Computed values

Ga2MgSe3Te [C2] was studied in SCAN, where its hole eff. mass (directional harmonic avg.) equals 0.421 m_0.
Within PBEsol, a neutral Ni-on-Pd antisite defect (Ni(Pd)) in Ni4PdMn [F-43m] (calculated in a cell of 24 atoms) is found to have an average displacement of first-nearest-neighbor atoms away from the defect site of -0.026 Å and a maximum displacement of a host atom from its unrelaxed position of 0.031 Å.
NiCoAs(10-10) [P-62m] (5.2 Å thick) was studied in r2SCAN, where its surface energy σ equals 1.52 J m⁻².
ordered In0.25Ga0.25Al0.5P(100) [I-42m] (8.4 Å thick) was studied in optB88-vdW, where its VBM depth below vacuum equals 5.54 eV.